First-principles data

[mBEEF] (010)-oriented Cu2GeS3 surface (Fdd2), 16.7 Å slab (remark: doubtful: it includes the strain energy of another functional's geometry): surface energy = 0.4 J/m2
[r2SCAN+SOC] (001)-oriented intermetallic NbAu2 surface (Cmcm), 9.6 Å slab (remark: doubtful: it includes the strain energy of another functional's geometry): surface energy = 1.1 J/m2
[DFT-LDA] CaTaGe (calcium tantalum germanide) (P4/nmm), (101) surface, 10.8 Å slab (remark: doubtful: it includes the strain energy of another functional's geometry): surface energy = 1.8 J/m2
[MEAM (force field)] (100)-oriented intermetallic Fe7Co surface (I4/mmm), 7.9 Å slab: surface energy = 2.3 J/m2
[vdW-DF3-opt2] (010)-oriented intermetallic La2NiAu2 surface (C2/m), 8.0 Å slab (remark: doubtful: it includes the strain energy of another functional's geometry): surface energy = 1.2 J/m2
[PET-OMAD-S (machine-learned potential)] Zr4TiZn5 (P4/mmm), (110) surface, 6.9 Å film: surface energy = 1.8 J/m2
[GGA-PBEsol] (110)-oriented intermetallic Lu5Ir2 surface (C2/c), 11.6 Å slab: surface energy = 1.4 J/m2
[DFT-LDA] (001)-oriented intermetallic TiIn surface (Pmma), 10.2 Å slab (remark: doubtful: it includes the strain energy of another functional's geometry): surface energy = 1.4 J/m2